First-principles data

At the r2SCAN+rVV10//rev-vdW-DF2 level, the surface step H2O* + Cl* → HCl* + OH* on the (321) face of molybdenum (remark: not checked against measurements) shows a reaction energy (each species adsorbed separately) of 1.09 eV.
According to RPBE//r2SCAN+rVV10, the etch step *WO + *F → WOF(g) (the W is an adatom, and takes F from the terrace) on W(110) with 3.5×10¹⁴ cm⁻² F adsorbed on the terrace (1.13 nm² supercell) (remark: not checked against measurements; the open-shell product is less sure) has a reaction energy (to the separated products) of 4.14 eV and a desorption energy of the gaseous product of 5.06 eV.
At the RPBE//r2SCAN+rVV10 level, the etch step (*Si)2Si(OH)2 + H2O(g) + H2O(g) → (*Si)Si(OH)3 + *SiH + H2O(g) (H2O breaking the Si-Si back bond, with a second H2O as the proton's relay; once the site has reacted with 1 H2O) on Si(111) whose top-layer Si atoms each carry one H (1.15 nm² supercell) (remark: not checked against measurements; other bonds change too) shows a reaction energy (from the separated reactants to the separated products) of -0.22 eV, a reaction energy (from the separated reactants to the adsorbed products, before desorption) of -0.11 eV and a desorption energy of the gaseous product of -0.10 eV.
According to optB88-vdW//r2SCAN+rVV10, the reaction Hf(NO3)4 → HfN4O12* (with its ring open) at a full inhibitor layer of butanethiol (bound by BuSH → C4H9S* + ½ H2; 6.1 per nm²), less one molecule per cell, on clean copper (111) surface (surface cell area 1.48 nm²) (remark: not checked against measurements; the inhibitors move aside, over an unknown barrier) has a reaction energy (from the separated reactants to the adsorbed products) of -0.83 eV.
At the RPBE//rev-vdW-DF2 level, CHNH2* dissociation to CNH2* + H* over Si-terminated HfSi(210) (lattice constants b < c < a) (remark: not checked against measurements) shows a reaction energy (each species adsorbed separately) of 0.51 eV.
At the HSE06-D3(BJ)//r2SCAN+rVV10 level, the reaction SiH2* → SiH* + H* (decomposition of an adsorbed fragment; the group's H moves to a surface Si atom that is two bonds from its site) bridging the two atoms of one dimer (Si and Ge) on otherwise unpassivated Si(001)-(2×1) (2.36 nm² supercell) (remark: not checked against measurements; the path was followed in a higher electronic state) shows a reaction energy of 0.08 eV.
At the RPBE//rev-vdW-DF2 level, the reaction cyclo[CH2CH2CH2CHCH]* → cyclo[CH2CH2CHCHCH]* + H* on Al/Sc-terminated Al3Sc(111) (remark: not checked against measurements) shows a reaction energy (each species adsorbed separately) of 0.17 eV.
At the rev-vdW-DF2 on r2SCAN+rVV10 geometries level, the reaction Si-O + HBr → Si-Br + H-O of one molecule with one Si-O bond in amorphous-phase SiO2 (for cleavage of one 1.64 Å bond selected for a low transition-state energy, where the attacked Si has 4 O neighbors and the departing O has 2 Si neighbors, with an Si–O–Si angle of 128°) (remark: the same calculation in r2SCAN+rVV10 missed its lab check on reaction energies; a learned potential made the glass) shows a reaction energy (from the free gas and the empty glass, negative if favourable) of 0.10 eV.
At the rev-vdW-DF2//r2SCAN+rVV10 level, the reaction Ru(tmm)(CO)3 → Ru(tmm)(CO)2* + CO* (Ru(tmm)(CO)3 = tricarbonyl(trimethylenemethane)ruthenium) at a full inhibitor layer of 3-hexyne (bound by hexyne → C6H9* + ½ H2; 3.2 per nm²), less one molecule per cell, on clean ruthenium (0001) surface (surface cell area 1.57 nm²) (remark: not checked against measurements; the inhibitors move aside, over an unknown barrier) shows a reaction energy (from the separated reactants to the adsorbed products) of -1.69 eV.
At the r2SCAN+rVV10//rev-vdW-DF2 level, Ti(CH2)(CH3)(ads) → Ti(CH3)(ads) + CH2(ads) on mixed-terminated (N/Ti) TiN(100) (remark: this method puts whole depositions too far uphill) shows a reaction energy (each species adsorbed separately) of 2.05 eV.
At the RPBE//rev-vdW-DF2 level, the reaction TaCpN(CO)* → TaCpN* + CO* on N-terminated ε-TaN(10-11) (remark: this method puts whole depositions too far uphill) shows a reaction energy (each species adsorbed separately) of 0.26 eV.
According to rev-vdW-DF2, the conversion of surface-bound Al(CH3)2 and RhCl(CO)2 into surface-bound Al(CH3)2Cl and Rh(CO)2 on Rh(111) (remark: this method puts whole depositions too far uphill) has a reaction energy (each species adsorbed separately) of 0.04 eV.
At the RPBE//rev-vdW-DF2 level, the acetylacetonate detachment step Al(C5H7O2)I* → AlI* + C5H7O2* on IrAl(110) (Al/Ir-terminated) (acac: acetylacetonate) (remark: this method puts whole depositions too far uphill) shows a reaction energy (each species adsorbed separately) of 0.67 eV.
According to r2SCAN on r2SCAN+rVV10 geometries, the reaction Si-CH3 + H2O → Si-OH + CH4 of one molecule with one Si-CH3 bond in OSG network (SiCOH) of composition Si22C22O33H66 with as many CH3 groups as silicon atoms (one typical bond, r = 1.84 Å, θ(Si–C–X) = 109°/111°/113°, nearest neighbors of attacked Si: 3 O and 1 C, of leaving C: 3 H and 1 Si) (remark: the same calculation in r2SCAN+rVV10 missed its lab check on reaction energies; the glass is a bond-switching model) has a reaction energy (from the free gas and the empty glass, with the by-product removed to the gas, negative if favourable) of -1.28 eV.
According to HSE06-D3(BJ)//r2SCAN+rVV10, the reaction MoCl5 → MoCl4* + Cl* at a full inhibitor layer of butanethiol (bound by BuSH + OH* → C4H9S* + H2O; 2.7 per nm²) on amorphous TiO2 with 4.1 OH/nm² (surface cell area 1.46 nm²) (remark: not checked against measurements; one patch of a glass that a learned potential made) has a reaction energy (from the separated reactants to the adsorbed products) of -1.14 eV.
According to RPBE//rev-vdW-DF2, NiHCl* + H* -> NiCl* + H2* on Al/Ni-terminated NiAl (110) (remark: this method puts whole depositions too far uphill) has a reaction energy (each species adsorbed separately) of 0.47 eV.